Computed values

[PBEsol on HSE06 geometries] 4H-SiC, complex formed by a C-site vacancy and Mg on the Si site (V_C–Mg_Si), 4H polytype, charge +1, spin 1/2, on the hexagonal site of Si and the quasi-cubic site of C, about C1 symmetry, nucleus: C with 3 Si at 1.82 to 1.84 Å and 1 Mg at 2.09 Å, 3.39 Å from the atom with the most spin: isotropic ¹³C hyperfine coupling a = 7.29 MHz, axial ¹³C hyperfine coupling b (A∥ = a + 2b) = 6.97 MHz, net spin on the atom (in its Voronoi cell) = 0.071 electrons